Relaxed structures from a DFT study of these cases:
- F on N's site with added H near the interface of Si3N4 on the polar faces of GaN
- F on N's site near the interface of Si3N4 on the polar faces of GaN

They can include metastable forms and reference structures, such as a clean host or a free molecule. Learned potentials proposed many of the starting structures, and made any amorphous part.

A periodic cell (FGa75H22N145Si50, charge +3), relaxed in r2SCAN:
293
Lattice="11.4786 0 0 -0.4415 11.4701 0 -0.2932 -0.2245 23.9293" pbc="T T T"
H 7.223 10.353 0.009
N 10.156 1.24 0.437
N 0.026 6.627 0.536
N 9.183 4.404 0.679
N 6.992 1.978 0.806
N 3.836 2.719 0.828
N 0.756 3.569 0.828
N 6.133 4.985 0.751
N 2.156 8.858 0.803
N 10.524 9.637 0.758
N 4.302 11.109 0.768
N 1.68 0.446 0.851
N 3.053 5.771 0.887
N 8.31 7.349 0.914
N 5.27 8.081 0.888
N 7.414 10.424 1
Ga 8.743 2.504 1.217
Ga 0.389 1.692 1.331
Ga 4.758 6.244 1.346
Ga 1.768 7.023 1.313
Ga 10.14 7.836 1.313
Ga 0.821 10.193 1.317
Ga 9.23 10.99 1.278
Ga 6.521 0.288 1.419
Ga 3.373 0.914 1.42
Ga 5.683 3.179 1.376
Ga 2.569 4.068 1.436
Ga 10.945 4.876 1.395
Ga 7.848 5.553 1.433
Ga 3.909 9.36 1.407
Ga 7.031 8.631 1.49
N 0.348 1.745 3.326
N 8.793 2.508 3.258
N 10.961 4.835 3.329
N 1.681 7.087 3.323
N 10.102 7.851 3.297
N 0.793 10.138 3.333
N 9.215 10.941 3.282
N 6.528 0.201 3.39
N 3.468 0.951 3.392
N 5.647 3.266 3.356
N 2.56 3.995 3.394
N 7.869 5.552 3.369
N 4.805 6.311 3.388
N 7.012 8.621 3.442
N 3.905 9.376 3.372
Ga 5.239 8.09 3.761
Ga 1.674 0.465 3.935
Ga 7.015 2.006 3.924
Ga 3 5.789 3.924
Ga 2.086 8.877 3.86
Ga 10.514 9.649 3.933
Ga 10.085 1.245 3.965
Ga 3.898 2.738 4.001
Ga 0.789 3.511 3.97
Ga 9.208 4.264 3.96
Ga 6.11 5.02 3.99
Ga -0.063 6.597 3.986
Ga 8.359 7.324 3.979
Ga 7.456 10.45 3.962
Ga 4.344 11.179 4.011
H 3.091 7.987 5.524
N 2.379 8.658 5.847
N 1.698 0.45 5.939
N 10.093 1.226 5.941
N 7.015 1.982 5.91
N 0.798 3.51 5.936
N 9.204 4.275 5.92
N 6.123 5.025 5.943
N 3.005 5.789 5.927
N -0.079 6.569 5.946
N 8.347 7.335 5.934
N 10.518 9.635 5.917
N 7.447 10.423 5.931
N 3.905 2.751 5.962
F 5.269 8.131 5.97
N 4.355 11.195 5.97
Ga 6.575 0.232 6.611
Ga 3.438 1.011 6.63
Ga 0.361 1.756 6.624
Ga 8.762 2.497 6.585
Ga 5.687 3.205 6.592
Ga 2.549 3.98 6.602
Ga 10.957 4.769 6.593
Ga 7.89 5.541 6.574
Ga 10.122 7.858 6.612
Ga 7.233 8.688 6.641
Ga 9.203 10.946 6.611
Ga 4.718 6.019 6.686
Ga 1.646 6.974 6.663
Ga 3.77 9.619 6.748
Ga 0.616 10.318 6.703
N 8.759 2.491 8.529
N 5.665 3.236 8.534
N 10.991 4.783 8.535
N 7.877 5.561 8.497
N 4.782 6.284 8.544
N 10.104 7.9 8.547
N 6.99 8.625 8.507
N 6.546 0.193 8.556
N 3.447 0.962 8.57
N 0.389 1.718 8.585
N 2.574 4.014 8.551
N 1.705 7.079 8.556
N 3.89 9.364 8.576
N 0.818 10.136 8.583
N 9.213 10.901 8.56
Ga 9.207 4.29 9.144
Ga 10.083 1.226 9.213
Ga 6.998 1.984 9.208
Ga 3.9 2.752 9.241
Ga 6.147 4.997 9.194
Ga 2.993 5.781 9.245
Ga -0.078 6.583 9.174
Ga 8.339 7.332 9.15
Ga 5.239 8.072 9.156
Ga 7.443 10.414 9.225
Ga 4.331 11.175 9.237
Ga 1.711 0.455 9.312
Ga 0.827 3.507 9.263
Ga 2.117 8.839 9.267
Ga 10.523 9.669 9.327
N 8.341 7.375 11.041
N 10.059 1.236 11.137
N 9.197 4.339 11.053
N 6.139 4.978 11.118
N -0.062 6.627 11.07
N 5.242 8.043 11.065
N 4.276 11.092 11.137
N 6.992 1.961 11.157
N 3.895 2.748 11.176
N 0.827 3.519 11.241
N 3.005 5.796 11.157
N 2.146 8.827 11.187
N 7.426 10.393 11.165
N 1.709 0.415 11.256
N 10.551 9.738 11.321
Ga 6.478 0.162 11.748
Ga 8.774 2.564 11.715
Ga 10.958 4.857 11.683
Ga 7.871 5.618 11.743
Ga 4.797 6.246 11.73
Ga 6.997 8.584 11.723
Ga 5.664 3.207 11.808
Ga 1.671 7.041 11.846
Ga 10.09 7.89 11.757
Ga 3.934 9.279 11.786
Ga 3.471 0.96 11.898
Ga 0.346 1.702 11.867
Ga 9.123 11.002 11.913
Ga 2.603 4.04 11.953
Ga 0.93 10.097 12.046
H 0.218 1.49 13.397
H 3.653 1.09 13.457
N 6.109 0.01 13.567
N 8.952 2.948 13.555
N 10.797 5.195 13.597
N 8.086 5.772 13.642
N 5.02 6.099 13.607
N 10 7.817 13.638
N 6.986 8.276 13.594
N 1.405 7.122 13.747
N 4.065 8.681 13.743
N 2.96 4.274 13.805
N 9.041 -0.021 13.931
N 5.59 3.126 13.875
H -0.013 4.529 14.028
N 1.569 9.809 13.953
H 6.563 3.384 14.091
Si 9.154 4.568 14.101
H 4.268 9.613 14.141
Si 8.404 7.417 14.166
Si 5.502 7.605 14.211
Si -0.215 6.832 14.283
Si 4.564 4.646 14.373
H 0.461 2.65 14.468
Si 2.387 8.329 14.495
H 9.34 10.958 14.494
Si 5.639 1.334 14.625
Si 6.975 11.163 14.632
Si 8.856 1.712 14.723
N 0.559 3.402 15.152
N 7.287 1.364 15.299
Si 2.183 3.901 15.28
Si 0.901 10.597 15.254
N 1.532 0.803 15.502
N 10.676 10.641 15.672
N 3.383 2.736 15.85
N 9.208 4.317 15.761
N 4.673 0.459 15.912
N 10.115 1.832 15.91
N 5.699 7.642 15.913
N 8.473 7.853 15.862
N 6.597 10.162 15.931
N -0.382 6.783 16.022
N 4.721 4.831 16.095
Si 10.625 3.456 16.186
N 2.813 8.038 16.171
Si -0.089 0.798 16.287
Si 3.03 1.174 16.282
H 9.038 5.1 16.38
N 1.962 5.254 16.399
Si 7.045 8.579 16.454
Si 9.81 7.578 16.906
Si 4.381 7.923 16.91
N 1.294 10.019 16.889
Si 5.28 10.856 16.93
Si 4.55 3.339 16.992
H 6.449 2.072 17.087
Si 3.454 5.391 17.208
Si 0.51 5.747 17.161
Si -0.36 10.187 17.295
N 4.253 9.572 17.535
N 11.086 4.205 17.623
Si 2.516 9.167 17.607
N 5.708 2.359 17.731
H 6.811 6.038 17.844
N 2.597 1.347 17.927
N 10.308 8.908 17.943
N -0.135 0.305 18.003
N 9.401 6.426 18.092
N 4.068 6.695 18.108
N 6.864 0.111 18.177
N 3.503 3.999 18.203
N 7.092 8.757 18.161
H 2.045 0.607 18.336
H 8.752 2.134 18.642
N 0.611 6.743 18.595
Si 7.93 5.983 18.798
Si 2.671 2.728 18.933
Si 7.382 10.351 18.885
N 9.648 2.198 19.12
Si 10.069 3.879 19.058
Si 5.927 1.263 19.155
N 8.362 4.418 19.34
N 2.113 8.848 19.34
Si 10.366 0.676 19.41
Si 10.57 6.506 19.375
N 8.986 10.663 19.508
Si 10.119 9.29 19.647
Si 6.505 8.115 19.722
Si 4.28 6.272 19.829
Si 1.613 7.266 19.942
N 4.985 -0.074 19.958
N 1.298 3.023 19.964
N 3.807 2.3 20.125
N 10.932 4.974 20.086
N 5.436 4.898 20.18
N 2.57 5.856 20.279
N 7.501 6.853 20.255
N 9.905 7.766 20.324
N 4.898 7.917 20.281
N 6.645 9.745 20.322
N 6.402 2.463 20.379
Si 7.118 4.027 20.429
N 2.146 0.313 20.509
Si 1.135 4.652 20.606
N -0.023 9.881 20.609
Si 1.72 10.059 20.584
Si 3.778 0.739 20.785
Si 4.898 3.361 20.75
Si 4.786 9.723 20.801
Si 1.134 1.593 21.045
N 10.992 0.933 21.132
H -0.384 10.695 21.122
Si 8.694 7.371 21.466
H 0.17 8.236 21.525
N 0.712 7.371 21.571
N 3.141 9.868 21.686
Si 7.268 10.085 21.913
N 8.366 0.28 22.14
N 7.365 4.297 22.174
N 0.783 4.83 22.324
N 8.209 8.738 22.343
H 7.551 0.84 22.415
N 4.516 3.641 22.413
N 9.545 6.025 22.368
N 5.539 10.138 22.417
N 4.08 0.942 22.468
Si 9.804 1.26 22.463
N 1.672 2.294 22.539
N 10.119 3.033 22.517
H 5.497 6.136 22.57
Si -0.165 6.234 22.621
Si 8.971 4.396 22.819
Si 5.791 4.727 22.911
Si 4.056 10.832 22.932
Si 3.425 2.409 23.024
Si 0.378 3.351 23.025
H 1.913 8.626 23.706
H 10.132 9.385 23.666
H 7.974 7.275 23.828
H 5.025 7.909 23.794

A periodic cell (FGa75H22N145Si50, charge +2, net moment 1 μB), relaxed in r2SCAN:
293
Lattice="11.4786 0 0 -0.4415 11.4701 0 -0.2932 -0.2245 23.9293" pbc="T T T"
H 7.218 10.274 0.024
N 10.149 1.237 0.443
N 0.022 6.638 0.543
N 9.172 4.414 0.689
N 10.507 9.646 0.747
N 6.979 1.976 0.791
N 3.83 2.734 0.829
N 0.746 3.588 0.837
N 6.12 4.998 0.763
N 2.131 8.864 0.753
N 4.291 11.121 0.752
N 3.054 5.79 0.875
N 8.282 7.368 0.933
N 5.25 8.091 0.885
N 1.664 0.474 0.993
N 7.399 10.401 1.011
Ga 8.718 2.518 1.242
Ga 1.769 7.034 1.348
Ga 10.115 7.84 1.331
Ga 9.205 10.983 1.305
Ga 6.528 0.282 1.43
Ga 0.307 1.77 1.385
Ga 5.691 3.193 1.399
Ga 10.931 4.902 1.416
Ga 4.749 6.271 1.406
Ga 3.88 9.361 1.393
Ga 0.795 10.12 1.351
Ga 3.449 0.95 1.462
Ga 2.571 4.101 1.46
Ga 7.835 5.568 1.459
Ga 6.981 8.62 1.573
N 0.341 1.753 3.332
N 8.786 2.512 3.262
N 10.958 4.843 3.336
N 1.685 7.11 3.336
N 10.096 7.859 3.296
N 3.833 9.431 3.292
N 0.784 10.161 3.306
N 9.196 10.944 3.288
N 6.517 0.201 3.388
N 3.446 0.977 3.389
N 5.644 3.27 3.359
N 2.56 4.022 3.404
N 7.867 5.557 3.384
N 4.809 6.347 3.413
N 6.96 8.612 3.5
Ga 5.139 8.158 3.929
Ga 1.664 0.47 3.997
Ga 10.067 1.241 3.99
Ga 7.005 1.999 3.952
Ga 3.894 2.764 4.029
Ga 0.794 3.532 3.999
Ga 9.205 4.271 3.985
Ga 6.103 5.032 4.026
Ga 3.015 5.825 3.974
Ga -0.057 6.61 4.008
Ga 8.35 7.333 4.021
Ga 2.089 8.887 3.982
Ga 10.502 9.657 3.963
Ga 7.436 10.435 4.002
Ga 4.324 11.181 4.022
H 4.587 8.639 5.45
N 10.096 1.224 5.946
N 7.03 1.932 5.919
N 0.809 3.507 5.946
N 9.229 4.259 5.932
N 3.049 5.812 5.944
N -0.011 6.561 5.95
N 2.048 8.899 5.933
N 10.514 9.652 5.92
N 1.677 0.466 5.951
N 3.899 2.756 5.974
N 6.16 4.913 5.959
N 8.467 7.303 5.953
N 7.454 10.392 5.955
N 4.321 11.222 5.967
F 5.864 7.498 6.317
Ga 6.556 0.181 6.613
Ga 3.423 1 6.631
Ga 0.372 1.739 6.634
Ga 8.767 2.485 6.595
Ga 5.7 3.151 6.603
Ga 2.556 4.009 6.612
Ga 10.986 4.784 6.599
Ga 7.907 5.53 6.578
Ga 1.738 7.092 6.603
Ga 10.199 7.858 6.609
Ga 3.745 9.503 6.577
Ga 0.765 10.175 6.632
Ga 9.232 10.933 6.62
Ga 4.777 5.97 6.714
Ga 7.339 8.647 6.692
N 8.767 2.484 8.54
N 5.678 3.208 8.547
N 11.005 4.782 8.543
N 7.891 5.553 8.508
N 1.738 7.078 8.533
N 3.919 9.329 8.477
N 6.56 0.173 8.56
N 3.453 0.952 8.573
N 0.396 1.72 8.595
N 2.584 4.005 8.56
N 4.794 6.234 8.587
N 10.137 7.897 8.552
N 7.051 8.626 8.56
N 0.828 10.141 8.588
N 9.229 10.902 8.571
Ga 9.221 4.285 9.143
Ga 5.261 8.056 9.112
Ga 10.097 1.221 9.214
Ga 7.006 1.959 9.209
Ga 3.907 2.735 9.236
Ga 6.162 4.974 9.202
Ga 3.006 5.779 9.239
Ga -0.034 6.587 9.156
Ga 8.378 7.322 9.162
Ga 2.146 8.846 9.223
Ga 7.466 10.405 9.233
Ga 4.332 11.126 9.176
Ga 1.713 0.435 9.296
Ga 0.839 3.502 9.26
Ga 10.56 9.673 9.308
N 5.259 8.031 11.046
N 10.073 1.23 11.145
N 9.211 4.327 11.059
N 6.158 4.962 11.132
N -0.045 6.622 11.066
N 8.364 7.359 11.057
N 4.288 11.071 11.101
N 7.003 1.945 11.165
N 3.905 2.741 11.179
N 0.838 3.514 11.246
N 3.013 5.787 11.163
N 2.163 8.821 11.169
N 7.443 10.386 11.178
N 1.724 0.415 11.26
N 10.566 9.732 11.324
Ga 6.481 0.143 11.731
Ga 8.785 2.553 11.714
Ga 10.972 4.855 11.672
Ga 7.886 5.605 11.743
Ga 4.81 6.238 11.712
Ga 7.009 8.572 11.708
Ga 5.676 3.195 11.801
Ga 1.686 7.04 11.832
Ga 10.111 7.887 11.752
Ga 3.948 9.262 11.753
Ga 3.494 0.944 11.871
Ga 0.362 1.697 11.866
Ga 2.612 4.034 11.944
Ga 9.14 10.992 11.902
Ga 0.945 10.092 12.019
H 3.728 1.084 13.442
H 0.224 1.498 13.4
N 6.106 -0.01 13.558
N 8.955 2.94 13.56
N 10.804 5.189 13.597
N 8.092 5.764 13.649
N 5.023 6.09 13.603
N 10.009 7.811 13.641
N 6.992 8.269 13.592
N 1.411 7.118 13.745
N 4.072 8.669 13.736
N 2.96 4.264 13.808
N 9.038 -0.023 13.939
N 5.588 3.118 13.877
H -0.005 4.524 14.019
N 1.578 9.806 13.954
H 6.56 3.371 14.097
Si 9.16 4.561 14.099
H 4.277 9.608 14.117
Si 8.411 7.41 14.158
Si 5.506 7.597 14.2
Si -0.207 6.826 14.277
Si 4.565 4.639 14.365
H 0.456 2.645 14.465
Si 2.395 8.327 14.483
H 9.334 10.951 14.496
Si 5.62 1.32 14.599
Si 6.97 11.157 14.623
Si 8.848 1.702 14.722
N 0.559 3.387 15.162
Si 0.904 10.587 15.25
N 7.271 1.356 15.291
Si 2.182 3.893 15.277
N 1.53 0.794 15.507
N 10.678 10.632 15.675
N 9.212 4.312 15.764
N 4.665 0.45 15.913
N 10.106 1.823 15.918
N 3.377 2.728 15.856
N 5.701 7.635 15.909
N 8.476 7.848 15.861
N 6.596 10.159 15.932
N -0.38 6.776 16.024
N 4.718 4.824 16.095
Si 10.623 3.446 16.187
N 2.816 8.033 16.169
Si -0.092 0.791 16.281
Si 3.027 1.166 16.285
H 9.049 5.102 16.375
N 1.959 5.246 16.401
Si 7.045 8.573 16.447
Si 9.811 7.572 16.902
Si 4.384 7.917 16.904
N 1.295 10.015 16.893
Si 5.278 10.851 16.922
Si 4.546 3.333 16.99
H 6.433 2.056 17.073
Si 3.454 5.386 17.205
Si 0.508 5.74 17.16
Si -0.357 10.181 17.295
N 4.256 9.565 17.538
N 11.084 4.196 17.628
Si 2.519 9.158 17.6
N 5.705 2.354 17.73
H 6.809 6.034 17.848
N 2.589 1.344 17.933
N 10.309 8.902 17.944
N -0.138 0.299 18.005
N 9.4 6.422 18.095
N 4.067 6.69 18.107
N 6.863 0.108 18.177
N 3.5 3.996 18.206
N 7.091 8.752 18.159
H 2.027 0.608 18.334
H 8.761 2.129 18.62
N 0.609 6.735 18.598
Si 7.929 5.981 18.801
Si 2.669 2.726 18.936
Si 7.378 10.346 18.881
N 9.643 2.193 19.124
Si 10.065 3.875 19.06
Si 5.93 1.263 19.152
N 8.359 4.417 19.348
N 2.112 8.841 19.338
Si 10.359 0.669 19.406
Si 10.568 6.501 19.376
N 8.982 10.656 19.51
Si 10.116 9.284 19.644
Si 6.504 8.113 19.72
Si 4.278 6.27 19.827
Si 1.61 7.26 19.941
N 4.981 -0.07 19.956
N 1.302 3.019 19.989
N 3.799 2.302 20.133
N 10.929 4.968 20.09
N 5.432 4.898 20.178
N 2.567 5.851 20.282
N 7.5 6.853 20.257
N 9.905 7.761 20.326
N 4.896 7.916 20.28
N 6.642 9.744 20.321
N 6.396 2.465 20.38
Si 7.113 4.03 20.437
N 2.137 0.31 20.511
Si 1.13 4.652 20.613
N -0.025 9.876 20.607
Si 1.718 10.054 20.576
Si 3.771 0.739 20.782
Si 4.894 3.364 20.751
Si 4.785 9.725 20.797
Si 1.119 1.583 21.05
N 10.98 0.928 21.137
H -0.389 10.69 21.116
Si 8.694 7.37 21.471
H 0.163 8.224 21.526
N 0.71 7.363 21.575
N 3.139 9.875 21.679
Si 7.264 10.088 21.913
N 8.357 0.284 22.15
N 7.352 4.302 22.182
N 0.782 4.818 22.331
N 8.211 8.744 22.336
N 4.506 3.646 22.413
N 9.544 6.024 22.372
N 5.536 10.144 22.41
H 7.548 0.829 22.469
N 4.064 0.944 22.466
Si 9.79 1.263 22.47
N 10.105 3.033 22.525
N 1.641 2.247 22.578
H 5.483 6.138 22.567
Si -0.165 6.231 22.639
Si 8.956 4.403 22.835
Si 5.777 4.737 22.93
Si 4.059 10.838 22.928
Si 3.429 2.415 23.031
Si 0.357 3.348 23.037
H 1.866 8.597 23.658
H 10.099 9.383 23.657
H 5.033 7.897 23.794
H 7.926 7.312 23.851

A periodic cell (FGa75H22N145Si50, charge +1), relaxed in r2SCAN:
293
Lattice="11.4786 0 0 -0.4415 11.4701 0 -0.2932 -0.2245 23.9293" pbc="T T T"
N 10.168 1.241 0.436
N 0.04 6.625 0.537
N 9.187 4.4 0.682
N 1.693 0.437 0.84
N 6.991 1.975 0.809
N 3.843 2.713 0.838
N 0.764 3.568 0.831
N 6.139 4.979 0.755
N 2.164 8.855 0.815
N 10.543 9.64 0.767
N 4.307 11.097 0.779
N 3.054 5.771 0.856
N 8.335 7.331 0.884
N 5.27 8.083 0.869
N 7.435 10.46 0.973
Ga 8.741 2.501 1.241
Ga 0.408 1.684 1.347
Ga 1.784 7.027 1.349
Ga 10.155 7.84 1.326
Ga 9.254 10.992 1.302
Ga 5.69 3.178 1.407
Ga 10.951 4.873 1.41
Ga 4.755 6.243 1.36
Ga 7.059 8.647 1.399
Ga 0.842 10.188 1.369
Ga 6.521 0.288 1.454
Ga 3.377 0.905 1.452
Ga 2.581 4.078 1.453
Ga 7.851 5.554 1.455
Ga 3.906 9.35 1.453
N 0.361 1.742 3.328
N 8.793 2.507 3.268
N 10.964 4.83 3.333
N 1.699 7.086 3.34
N 10.128 7.85 3.29
N 7.076 8.639 3.32
N 0.823 10.124 3.346
N 9.238 10.949 3.282
N 6.528 0.195 3.408
N 3.482 0.936 3.411
N 5.652 3.268 3.376
N 2.571 3.994 3.398
N 7.87 5.557 3.38
N 4.814 6.308 3.358
N 3.916 9.35 3.404
Ga 5.305 8.09 3.727
Ga 1.681 0.451 3.98
Ga 10.096 1.248 3.981
Ga 7.011 2 3.957
Ga 3.9 2.728 4.025
Ga 0.8 3.507 3.988
Ga 9.208 4.268 3.978
Ga 6.101 5.035 4.022
Ga 3.016 5.797 3.962
Ga -0.047 6.595 4.002
Ga 8.376 7.344 3.973
Ga 2.108 8.854 4.012
Ga 10.537 9.651 3.959
Ga 7.476 10.438 3.957
Ga 4.345 11.144 4.061
F 5.857 8.045 5.568
N 10.089 1.244 5.946
N 6.987 1.979 5.932
N 0.784 3.498 5.944
N 9.191 4.277 5.93
N 2.967 5.747 5.925
N -0.054 6.56 5.949
N 8.427 7.329 5.929
N 10.499 9.655 5.923
N 7.475 10.449 5.924
N 1.678 0.459 5.958
N 3.897 2.722 5.979
N 6.08 5.072 5.973
N 2.025 8.883 5.955
N 4.333 11.083 6.011
Ga 6.545 0.194 6.606
Ga 3.436 0.951 6.63
Ga 0.37 1.734 6.627
Ga 8.747 2.495 6.587
Ga 5.663 3.24 6.599
Ga 2.54 3.977 6.602
Ga 10.963 4.779 6.589
Ga 7.875 5.565 6.564
Ga 1.702 7.07 6.593
H 4.216 7.838 6.634
Ga 10.166 7.866 6.598
Ga 7.31 8.7 6.62
Ga 0.752 10.173 6.626
Ga 9.232 10.953 6.605
Ga 4.665 6.182 6.685
Ga 3.702 9.4 6.719
N 8.749 2.495 8.536
N 5.659 3.234 8.546
N 10.985 4.788 8.539
N 7.871 5.565 8.498
N 1.714 7.089 8.535
N 10.103 7.905 8.547
N 6.98 8.621 8.489
N 6.534 0.191 8.561
N 3.434 0.968 8.58
N 0.377 1.724 8.597
N 2.564 4.013 8.559
N 4.781 6.261 8.594
N 3.858 9.389 8.622
N 0.797 10.15 8.595
N 9.198 10.908 8.564
Ga 9.2 4.298 9.131
Ga -0.061 6.595 9.145
Ga 8.335 7.339 9.134
Ga 5.205 8.081 9.139
Ga 10.075 1.228 9.204
Ga 6.987 1.977 9.195
Ga 3.887 2.751 9.229
Ga 6.136 5 9.186
Ga 2.985 5.788 9.23
Ga 7.43 10.408 9.204
Ga 4.307 11.166 9.217
Ga 1.694 0.442 9.297
Ga 0.82 3.508 9.252
Ga 2.096 8.857 9.263
Ga 10.53 9.682 9.298
N 8.337 7.377 11.036
N 10.053 1.239 11.138
N 9.192 4.34 11.051
N 6.14 4.978 11.124
N -0.065 6.632 11.06
N 5.241 8.047 11.069
N 4.269 11.101 11.139
N 6.987 1.958 11.158
N 3.889 2.755 11.178
N 0.82 3.523 11.244
N 2.995 5.798 11.16
N 2.132 8.828 11.201
N 7.42 10.391 11.158
N 1.708 0.425 11.271
N 10.543 9.742 11.321
Ga 6.471 0.158 11.733
Ga 8.767 2.564 11.704
Ga 10.954 4.864 11.662
Ga 7.868 5.62 11.729
Ga 4.792 6.249 11.712
Ga 10.088 7.896 11.739
Ga 6.99 8.584 11.712
Ga 5.661 3.21 11.792
Ga 1.666 7.045 11.836
Ga 3.925 9.282 11.761
Ga 3.475 0.966 11.888
Ga 0.341 1.707 11.862
Ga 2.597 4.046 11.939
Ga 9.118 11 11.885
Ga 0.919 10.104 12.031
H 0.196 1.51 13.396
H 3.727 1.116 13.46
N 6.104 -0.005 13.56
N 8.943 2.947 13.552
N 10.792 5.195 13.589
N 8.082 5.772 13.638
N 5.012 6.098 13.603
N 9.997 7.815 13.632
N 6.982 8.277 13.594
N 1.4 7.119 13.749
N 4.059 8.676 13.744
N 2.954 4.268 13.804
N 9.029 -0.016 13.932
N 5.582 3.126 13.872
H -0.016 4.53 14.009
N 1.566 9.808 13.962
H 6.554 3.378 14.09
Si 9.149 4.568 14.089
H 4.263 9.612 14.13
Si 8.401 7.416 14.155
Si 5.495 7.604 14.2
Si -0.219 6.831 14.272
Si 4.559 4.643 14.362
H 0.451 2.652 14.456
Si 2.383 8.329 14.489
H 9.328 10.959 14.485
Si 5.61 1.325 14.595
Si 6.964 11.165 14.626
Si 8.84 1.71 14.715
N 0.553 3.395 15.151
N 7.265 1.365 15.289
Si 2.177 3.896 15.273
Si 0.897 10.592 15.256
N 1.524 0.8 15.506
N 10.671 10.637 15.677
N 9.205 4.319 15.754
N 4.661 0.45 15.91
N 10.101 1.829 15.909
N 3.372 2.729 15.851
N 5.695 7.639 15.908
N 8.471 7.852 15.858
N 6.592 10.162 15.93
N -0.386 6.781 16.018
N 4.715 4.824 16.09
Si 10.617 3.452 16.177
N 2.807 8.034 16.173
Si -0.099 0.797 16.283
Si 3.023 1.168 16.282
H 9.044 5.107 16.368
N 1.957 5.247 16.399
Si 7.04 8.577 16.445
Si 9.807 7.577 16.9
Si 4.378 7.918 16.905
N 1.291 10.02 16.896
Si 5.274 10.853 16.924
Si 4.544 3.332 16.985
H 6.433 2.057 17.072
Si 3.452 5.384 17.205
Si 0.505 5.743 17.155
Si -0.362 10.188 17.299
N 4.251 9.567 17.534
N 11.079 4.2 17.616
Si 2.513 9.161 17.605
N 5.702 2.352 17.724
H 6.813 6.033 17.838
N 2.596 1.341 17.93
N 10.306 8.906 17.941
N -0.141 0.307 18.004
N 9.4 6.424 18.088
N 4.068 6.688 18.104
N 6.86 0.108 18.174
N 3.501 3.993 18.201
N 7.09 8.754 18.155
H 2.045 0.602 18.341
H 8.75 2.128 18.646
N 0.611 6.739 18.589
Si 7.93 5.979 18.793
Si 2.673 2.721 18.935
Si 7.378 10.348 18.881
N 9.646 2.194 19.122
Si 10.067 3.874 19.053
Si 5.922 1.262 19.152
N 8.36 4.413 19.334
N 2.113 8.842 19.34
Si 10.366 0.674 19.418
Si 10.572 6.5 19.37
N 8.984 10.66 19.505
Si 10.117 9.286 19.645
Si 6.506 8.112 19.719
Si 4.281 6.266 19.826
Si 1.611 7.259 19.942
N 4.982 -0.076 19.954
N 1.299 3.017 19.964
N 3.812 2.293 20.125
N 10.932 4.968 20.077
N 5.435 4.891 20.172
N 7.503 6.849 20.248
N 2.57 5.85 20.274
N 9.908 7.76 20.317
N 4.899 7.912 20.277
N 6.643 9.742 20.317
N 6.404 2.46 20.373
Si 7.12 4.024 20.432
N 2.147 0.309 20.511
Si 1.131 4.644 20.608
N -0.024 9.879 20.603
Si 1.722 10.054 20.586
Si 3.78 0.732 20.794
Si 4.9 3.357 20.754
Si 4.785 9.724 20.803
N 10.994 0.928 21.135
Si 1.135 1.589 21.052
H -0.384 10.693 21.117
Si 8.701 7.364 21.462
H 0.17 8.227 21.522
N 0.713 7.363 21.565
N 3.143 9.866 21.683
Si 7.269 10.079 21.91
N 8.369 0.277 22.137
N 7.371 4.29 22.172
N 0.782 4.823 22.32
N 8.215 8.736 22.321
H 7.558 0.832 22.433
N 4.522 3.631 22.415
N 9.553 6.019 22.361
N 5.537 10.137 22.408
N 4.084 0.934 22.473
Si 9.808 1.256 22.486
N 1.68 2.293 22.539
N 10.125 3.03 22.515
H 5.507 6.117 22.564
Si -0.156 6.231 22.638
Si 8.976 4.389 22.829
Si 5.798 4.714 22.929
Si 3.432 2.4 23.042
Si 0.385 3.347 23.035
Si 4.059 10.824 22.951
H 1.923 8.628 23.721
H 10.174 9.401 23.675
H 8.03 7.191 23.796
H 4.97 7.906 23.775
H 6.972 10.277 23.91
